r²SCAN gives Ag₄CaSb₂ (space group R3̄m) an average interband contribution to Im(ε) in the 800–2500 nm range of 4.2.
r²SCAN gives GaInZrMg (space group Pmmm) an average interband contribution to Im(ε) in the 800–2500 nm range of 17.
r²SCAN predicts that Ga₄CuNi (space group I4/mcm) has an average interband contribution to Im(ε) in the 800–2500 nm range of 51.
r²SCAN predicts that SrZnGe2 (space group Cmcm) has an average interband contribution to Im(ε) in the 800–2500 nm range of 26.